WO<sub>3</sub> in R3 by at 0 K, r2SCAN → maximum clamped Pockels coefficient r^S 55.76 pm/V, max. n³r^S 678.1 pm/V, maximum clamped electro-optic figure of merit n³r/ε (ε along the field) 21.32 pm/V
Ca<sub>5</sub>(BO<sub>3</sub>)<sub>3</sub>F in Cm by at 0 K, r2SCAN → maximum clamped Pockels coefficient r^S 1.79 pm/V, max. n³r^S 8.6 pm/V, maximum clamped electro-optic figure of merit n³r/ε (ε along the field) 0.98 pm/V